{"formula": "adsorbate-free zinc-blende ZnS(110) surface", "case": "etch step *ZnBr + HBr(g) → *ZnBr-Br + H (on 1 S), where Br is shared with Zn (HBr splitting its H-Br bond; once the site has reacted with 1 HBr), 1.22 nm² surface cell", "xc": "r2SCAN+rVV10", "remark": "the saddle covers only a later part of the step", "Zn-Br separation at the saddle point (bond formed in the reaction) [angstrom]": 3.03, "bromine-hydrogen distance in the transition-state geometry, for the bond that breaks [angstrom]": 2.84, "ν_imag of the transition state (lower bound) [cm-1]": 76}